Calculations on BaAgCuPb2 [P4/nmm] with r²SCAN+rVV10+SOC yield a density of states within about 0.2 eV of the Fermi energy of 0.464 states/eV per atom.

Calculations on Y3ScGa2Se6 [Cm] (+0.8% biaxial strain in the (100) plane) with HISS yield a calculated bandgap energy of 0.00 eV.

With HSEsol, we obtain for Fr3HBr2 [P-3m1] a conduction-band effective mass of 0.41 mₑ.

Calculations on Au3Sn [No. 225] with LDA yield an atomic volume of 18.4 A^3/atom.

With r2SCAN, we obtain for YTaN2 [No. 194] a calculated bandgap energy of 0.00 eV.

Calculations on ScPd2Ni [No. 123] (opposite spins on successive (100) layers) with r2SCAN (remark: doubtful: it includes the strain energy of another functional's geometry) yield an E − E(FM start) of 14.46 meV per Ni atom.

Calculations on Y2Mn3OsSi4 [No. 115] with PET-OMat-S (machine-learned potential) yield a Hill shear modulus of 76.17 GPa, a Young's modulus E in the Hill approximation of 192.8 GPa, a C11 of 214.2 GPa, a C12 of 100.2 GPa, a C13 of 95.59 GPa and a C33 of 223.4 GPa.

Calculations on Ba3As2S8 [No. 164] ((0001)-plane biaxial strain: -0.75%) with PBEsol yield an onset energy of strong light absorption (abs. coeff. 10/μm) of 2.838 eV, a reflectivity R(λ = 589 nm) of 23.34 %, an index of refraction at 589 nm of 2.852, a k (589 nm) of 0.206, an index of refraction at 193 nm of 2.109 and a k (193 nm) of 2.218.